r2SCAN predicts that AlYbO3 perovskite has a single-crystal elastic constant C11 of 332 GPa, a single-crystal elastic constant C12 of 156 GPa, a single-crystal elastic constant C13 of 134 GPa, a single-crystal elastic constant C22 of 368 GPa, a single-crystal elastic constant C23 of 147 GPa and a single-crystal elastic constant C33 of 384 GPa.
r2SCAN+rVV10 gives Y4SbPTe2 (P2/m) a single-crystal elastic constant C46 of 21.3 GPa.
r2SCAN gives AgFeSc3 (P21/m) a single-crystal elastic constant C44 of 39.5 GPa, a single-crystal elastic constant C55 of 19.4 GPa, a single-crystal elastic constant C66 of 28.7 GPa, a single-crystal elastic constant C15 of -6.9 GPa, a single-crystal elastic constant C25 of 1.0 GPa and a single-crystal elastic constant C35 of 4.3 GPa.
r2SCAN+rVV10 predicts that Nb4P2S21 (C2) has a single-crystal elastic constant C44 of 17.4 GPa, a single-crystal elastic constant C55 of 6.8 GPa, a single-crystal elastic constant C66 of 10.9 GPa, a single-crystal elastic constant C15 of 3.5 GPa, a single-crystal elastic constant C25 of -0.1 GPa and a single-crystal elastic constant C35 of -19.7 GPa.
r2SCAN predicts that Rh4Mg3Y (P4/mmm) has a single-crystal elastic constant C11 of 202 GPa, a single-crystal elastic constant C12 of 74.5 GPa, a single-crystal elastic constant C13 of 88.6 GPa, a single-crystal elastic constant C33 of 196 GPa, a single-crystal elastic constant C44 of 62.8 GPa and a single-crystal elastic constant C66 of 53.8 GPa.
r2SCAN predicts that SnMn3 (Fm-3m) (remark: elastically unstable) has a single-crystal elastic constant C11 of 65.5 GPa, a single-crystal elastic constant C12 of 80.9 GPa and a single-crystal elastic constant C44 of 65.1 GPa.
r2SCAN+rVV10 predicts that C20H24N6NiO4 (P-1) has a single-crystal elastic constant C24 of 3.2 GPa, a single-crystal elastic constant C25 of -6.0 GPa, a single-crystal elastic constant C26 of -2.7 GPa, a single-crystal elastic constant C34 of -0.4 GPa, a single-crystal elastic constant C35 of -1.3 GPa and a single-crystal elastic constant C36 of -0.2 GPa.
r2SCAN gives ordered Zr1.5Ti0.5Sb (Immm) a single-crystal elastic constant C44 of 34.8 GPa, a single-crystal elastic constant C55 of 30.8 GPa and a single-crystal elastic constant C66 of 106 GPa.